MnCaCl4 in P2/m, #10 | r²SCAN (remark: doubtful) | hole effective mass (harmonic mean over directions) 1.914 m_0
MgYSc<sub>4</sub>Se<sub>8</sub> in R3m, neutral selenium vacancy (VSe) (next to 4 Sc), 28-atom supercell, referenced to the pure elements | r²SCAN | E<sub>f</sub> 4.84 eV
Al<sub>3</sub>As<sub>2</sub>Sb in Pmn2<sub>1</sub>, (100)-oriented surface, 12.4 Å slab | TASK | ionization potential 5.51 eV
Rh4CoAl5 in P4/mmm | r²SCAN | formation enthalpy -1.04 eV per atom